Q: What does r2SCAN+rVV10 give for calcite LuBO3 in R-3c?
A: The static dielectric constant ε$_0$ is 12.

Task: estimate the r2SCAN+rVV10 result for Ga(SO4)F in Cm.
Answer: static dielectric constant ε$_0$ 5

Q: What does HSE06 give for Y$_3$AlO$_6$ in #36?
A: The static dielectric constant ε$_0$ is 13.

Task: estimate the r2SCAN result for Ra$_2$LuNbO$_6$ in #225.
Answer: static dielectric constant ε$_0$ 38

Task: estimate the r2SCAN result for LiTaO$_2$ in #194.
Answer: static dielectric constant ε$_0$ 14

Task: estimate the PBE+U result for CsNiO$_2$ in #12.
Answer: static dielectric constant ε$_0$ 8

Q: What does PBEsol+U give for MnHfO3 in R3c?
A: The static dielectric constant ε$_0$ is 22.

Q: What does r2SCAN+rVV10 give for AgBrCl in #12?
A: The static dielectric constant ε$_0$ is 13.

Task: estimate the r2SCAN result for NaAcO$_2$ in #141.
Answer: static dielectric constant ε$_0$ 15

Task: estimate the r2SCAN result for Ti$_2$O$_3$Cl$_2$ in #199.
Answer: static dielectric constant ε$_0$ 5